Simulation summary

Q: What does scalar-relativistic Hartree-Fock give for an isolated Br⁰–Zr⁰ atom pair (lowest-energy spin-unrestricted solution found) (remark: unlike r2SCAN's)?
A: The net number of unpaired spins (1.1 Å apart) is 5, the net number of unpaired spins (1.2 Å apart) is 5, the net number of unpaired spins (1.3 Å apart) is 5 and the net number of unpaired spins (2.2 Å apart) is 3.

Q: What does scalar-relativistic PBE0 give for an isolated K⁰–Fe⁰ atom pair (lowest-energy spin-unrestricted solution found) (remark: unlike r2SCAN's)?
A: The net number of unpaired spins (1.6 Å apart) is 3.

Q: What does scalar-relativistic r²SCAN give for an isolated S⁰–I⁰ atom pair (lowest-energy spin-unrestricted solution found)?
A: The net number of unpaired spins (1.2 Å apart) is 1, the net number of unpaired spins (1.3 Å apart) is 1, the net number of unpaired spins (1.4 Å apart) is 1, the net number of unpaired spins (1.5 Å apart) is 1, the net number of unpaired spins (1.6 Å apart) is 1 and the net number of unpaired spins (1.8 Å apart) is 1.

Task: estimate the scalar-relativistic MP2 result for an isolated pair of neutral N and Nb atoms (lowest electronic state found, spin-unrestricted) (remark: less sure, as one determinant describes the pair poorly; unlike r2SCAN's).
Answer: net number of unpaired spins (0.8 Å apart) 2

Q: What does scalar-relativistic r²SCAN give for an isolated S⁰–Cr⁰ atom pair (lowest-energy spin-unrestricted solution found)?
A: The net number of unpaired spins (1.8 Å apart) is 4.

Q: What does scalar-relativistic r²SCAN give for an isolated pair of neutral Mn and Pd atoms (lowest electronic state found, spin-unrestricted)?
A: The net number of unpaired spins (0.25 Å apart) is 3, the net number of unpaired spins (0.3 Å apart) is 1, the net number of unpaired spins (0.35 Å apart) is 3, the net number of unpaired spins (0.4 Å apart) is 3, the net number of unpaired spins (0.45 Å apart) is 3 and the net number of unpaired spins (0.5 Å apart) is 3.

Q: What does scalar-relativistic Hartree-Fock give for an isolated pair of neutral Kr and Nb atoms (lowest electronic state found, spin-unrestricted) (remark: unlike r2SCAN's)?
A: The net number of unpaired spins (1.1 Å apart) is 5, the net number of unpaired spins (1.2 Å apart) is 5, the net number of unpaired spins (1.3 Å apart) is 5 and the net number of unpaired spins (1.5 Å apart) is 5.

Q: What does scalar-relativistic CCSD(T) give for an isolated Be⁰–Nb⁰ atom pair (lowest-energy spin-unrestricted solution found) (remark: unlike r2SCAN's)?
A: The net number of unpaired spins (0.4 Å apart) is 1 and the net number of unpaired spins (1.6 Å apart) is 1.